When Hf3Mo2WC3N3 [P31m] (+2% biaxial strain in the (0001) plane, other dimensions held) is calculated with PBEsol, the density of electronic states g(E) within roughly 0.4 eV on either side of the Fermi level is 0.382 states/eV per atom, the E(ε) − E(0) is 19.00 meV/atom and the mean in-plane stress (negative in compression) is 13.48 GPa.